Computed values

r²SCAN shifted to the HSE06 gap run on hexagonal PmZn3P3 [P63/mmc, #194] (remark: 4f levels left out) finished: calculated absorption onset relative to the band gap = 1.37 eV, energy at which direct absorption first reaches 10 per micrometre = 2.08 eV, direct contribution to the absorption coefficient at 589 nm = 11 per μm, photovoltaic efficiency limit of a 0.5 μm film from direct optical transitions = 3.9 %